{"compound": "α-cristobalite SiO2(101) with 4.9 single silanols per nm²", "system": "band of the Si-O stretch of OH bonded to Si (mixed with the motion of the slab's own bonds; bend of OH bonded to Si; the higher in wavenumber of 2 such; one mode per cell) at the reacting site after the step O-H* + HfCl4 → O-HfCl3* + HCl, 1.6 nm² cell", "method": "r²SCAN+rVV10", "remark": "such values missed their lab check in r2SCAN+rVV10; the product may have lower forms", "ω_harm [cm^-1]": 967, "harmonic wavenumber with deuterium substituted for hydrogen [cm^-1]": 944}
{"compound": "bare Si(001) slab with the (2×1) reconstruction", "system": "band of the Si-H stretch of SiH bonded to three Si (one mode per cell) at the reacting site after the step SiH3CH3(g) → SiH2CH3* + H* (at the two atoms of one dimer (bare Si and bare Si)), simulation cell of 2.4 nm²", "method": "r²SCAN+rVV10", "remark": "the product may have lower forms", "ω_harm [cm^-1]": 2153, "anharmonic frequency (Morse estimate) [cm^-1]": 2072, "harmonic wavenumber with deuterium substituted for hydrogen [cm^-1]": 1548}